In2IrO6 (P42/mnm) | r2SCAN meta-GGA | root mean square atomic displacement (In, ∥ c, 298 K) 0.060 Å | root-mean-square displacement of indium perpendicular to the c axis at 298 K 0.075 Å | root mean square atomic displacement (Ir, ∥ c, 298 K) 0.050 Å | root-mean-square displacement of iridium perpendicular to the c axis at 298 K 0.056 Å | root mean square atomic displacement (O, ∥ c, 298 K) 0.072 Å | root-mean-square displacement of oxygen perpendicular to the c axis at 298 K 0.088 Å
double perovskite Ba2YSbO6 (Fm-3m, No. 225), W on the Sb site (W(Sb)), in the growth that favours it most | r2SCAN with HSE06 band edges (remark: further charges may be stable) | E_f(q = +1, EF = E_VBM) -3.32 eV | E_f(q = 0, EF = E_VBM) 0.78 eV | E_f(q = -1, EF = E_VBM) 5.39 eV
Hf2RhIrAs2 (Pm, No. 6), As monovacancy (V(As)), site 1b at 0.62 0.5 0.38 | HSE06 hybrid DFT | donor level (+/0) above Ev 0.49 eV | donor level (+/0) below Ec 0.07 eV
PtCuAl (C2/m, No. 12) | r2SCAN meta-GGA | electric field gradient Vzz at Pt 5.40 ×10²¹ V/m² | (Vxx − Vyy)/Vzz at the Pt site 0.09
CoIrS4 (P21/c) | r2SCAN meta-GGA | electric field gradient Vzz at Ir -6.48 ×10²¹ V/m² | (Vxx − Vyy)/Vzz at the Ir site 0.46
FeP2(010) deposited on GeSb2Te4(0001) | r2SCAN+rVV10 with HSE06 band edges (remark: this method missed its lab check) | conduction band lineup (FeP2 measured from GeSb2Te4) 0.36 eV
Ca2Ge3O8 (C2/m, No. 12), Cl on the O site (Cl(O)), site 4i at 0.39 0 0.54, in the growth that favours it most | r2SCAN with HSE06 band edges | defect formation enthalpy with the Fermi energy at midgap 1.02 eV
Ag2ScGaSe4 (I-4, No. 82) | r2SCAN+rVV10 | square root of the per-axis mean-square displacement (MSD) of Ag at 0 K 0.060 Å | square root of the per-axis mean-square displacement (MSD) of Sc at 0 K 0.052 Å | square root of the per-axis mean-square displacement (MSD) of Ga at 0 K 0.048 Å | square root of the per-axis mean-square displacement (MSD) of Se at 0 K 0.050 Å
TaCoRuSn (F-43m, No. 216) | r2SCAN meta-GGA | site-averaged Co spin moment (incl. induced contributions) 1.86 μ_B | site-averaged Ru spin moment (incl. induced contributions) 0.31 μ_B
SrBiSbO6 (P-31c, No. 163), positive charge carriers (holes) | HSE06 with spin–orbit coupling (remark: The holes are so heavy that they may hop rather than move in bands, which the calculation assumes) | S at carrier concentration 1e+18 cm⁻³ and T = 300 K 767 μV/K | S at carrier concentration 1e+19 cm⁻³ and T = 300 K 569 μV/K | S at carrier concentration 1e+20 cm⁻³ and T = 300 K 371 μV/K | S at carrier concentration 1e+21 cm⁻³ and T = 300 K 180 μV/K
Mg8RuAu2 (Immm, No. 71) | r2SCAN meta-GGA | electric field gradient Vzz at Ru 5.46 ×10²¹ V/m² | electric field gradient Vzz at Au 3.62 ×10²¹ V/m² | (Vxx − Vyy)/Vzz at the Au site 0.84
SrNiF6 (R-3m, No. 166), positive charge carriers (holes) | HSE06 with spin–orbit coupling | S at carrier concentration 1e+18 cm⁻³ and T = 600 K 759 μV/K | S at carrier concentration 1e+19 cm⁻³ and T = 600 K 561 μV/K | S at carrier concentration 1e+20 cm⁻³ and T = 600 K 364 μV/K | S at carrier concentration 1e+21 cm⁻³ and T = 600 K 180 μV/K